1. MgO (Fm-3m), vanadium (V, which isn't a vacancy) on Mg's site, charge 0, spin 3/2, about Oh symmetry, nucleus: V with 6 O at 2.14 Å, part of the defect and with the most spin: hybrid DFT (HSE06) (remark: not checked against measurements) ⁵¹V quadrupolar coupling constant 0.00 MHz
2. zinc-blende Si₀.₅Ge₀.₅, vanadium in an interstitial position, an ordered alloy, charge +1, spin 2, about Td symmetry, nucleus: V with 4 Si at 2.51 Å and 6 Ge at 2.80 to 2.82 Å, part of the defect and with the most spin: r²SCAN on HSE06 geometries (remark: not checked against measurements; the ground state is unsure; a mean over unlike nuclei or directions) ⁵¹V quadrupolar coupling constant 0.00 MHz
3. zinc-blende GaAs (F4̄3m, No. 216), substitutional vanadium on the Ga site, charge 0, spin 1, about Td symmetry, nucleus: V with 4 As at 2.47 Å, part of the defect and with the most spin: PBEsol on HSE06 geometries (remark: not checked against measurements) ⁵¹V quadrupolar coupling constant 0.00 MHz